Calculated properties

Within r2SCAN+D3(BJ), a neutral Te interstitial in Ti2SbTe2 (R-3m) (35-atom cell) is found to have a greatest distance moved by any host atom of 2.665 Å.
rock-salt ZnO (Fm-3m) was studied in DFT (PBEsol), where its G_Hill equals 69.42 GPa, its modulus of elasticity (Hill average) equals 185.2 GPa, its elastic modulus C11 equals 254.9 GPa, its elastic modulus C12 equals 150.8 GPa, its elastic modulus C44 equals 84.17 GPa and its Poisson's ratio (Voigt–Reuss–Hill average) equals 0.334. In experiments on ZnO (P63mc), the shear modulus is 44.2 GPa and the Young's modulus is 120 GPa (303 K). In experiments on ZnO (wurtzite, P63mc), the Poisson's ratio is 0.356 (single crystal, average computed from measured stiffnesses).
Within DFT (PBEsol), a Rb dopant on a Sr site in tetragonal SrMoO4 (1-in-4 replacement) (remark: doubtful: it relaxed to a cell whose proportions differ from the given one's by over 8%) is found to have a total magnetic moment per cell of 0.999 μ_B and a largest on-site spin moment of 0.081 μ_B.
A neutral Ni vacancy defect (4-fold site) in TiCoNi2Si2 (P21/m) (24-atom supercell, referenced to the pure elements) was studied in hybrid DFT (HSE06) (remark: doubtful: it includes the strain energy of another functional's geometry), where its energy of formation equals 1.77 eV.
the Sr2Ag2NiO2Se2 (100) surface (I4/mmm) (slab thickness = 7.9 Å) was studied in DFT (PBEsol), where its electronic DOS in a window of about ±0.2 eV centered on the Fermi energy equals 0.438 states/eV per atom, its spin polarization near E_F equals -40.97 % and its largest on-site spin moment equals 0.511 μ_B.
RuCo3Cu4Au (Imm2) was studied in DFT (r2SCAN), where its average distance from Co to its 12 nearest neighbors equals 2.584 Å.
A Sr dopant on a K site in K2IrF6 (P-3m1) (1-in-6 replacement) was studied in r2SCAN+D3(BJ), where its total magnetic moment per cell equals 2 μ_B and its largest on-site spin moment equals 0.397 μ_B.
Within MACE-MPA-0 (machine-learned potential), Ca3ZrPd4 (P4/mmm) is found to have a lowest optical phonon frequency at Γ (imaginary shown as negative) of 41.62 1/cm.
Within DFT (PBEsol), Sr3GaO (Pm-3m) is found to have a calculated band gap of 0.00 eV.
A W dopant on a Pt site (site 1 of 2) in D0c Pt3Al (1-in-24 replacement) was studied in hybrid DFT (HSE06), where its electronic DOS in a window of about ±0.4 eV centered on the Fermi energy equals 0.362 states/eV per atom.
the ordered K0.5Li0.5CuCl2 (001) surface (I222) (slab thickness = 16.0 Å) was studied in MACE-MPA-0+D3(BJ) (machine-learned potential), where its surface formation energy equals 0.23 J/m2.
Nb2Fe (I4/mmm) was studied in DFT (r2SCAN), where its formation enthalpy equals 0.06 eV per atom.